DFT results

Task: estimate the HISS result for an O vacancy near the interface of amorphous SiO2 on monolayer MoS2 (1.8 Å into the amorphous SiO2 from interface 1) (remark: one site in one model; a metastable level in HSE06; includes a wider rearrangement of the stack; the same calculation in HSE06 missed its lab check).
Answer: transition level above valence band of monolayer MoS2 (+2/+1) 1.18 eV